When a neutral vacant gallium site (VGa) (site 1 of 4) in orthorhombic Ti₃Ga₅ intermetallic [Pmmm] (32-atom cell, Ga-rich) is calculated with HSE06 (remark: doubtful: it includes the strain energy of another functional's geometry), the formation enthalpy is 1.18 eV.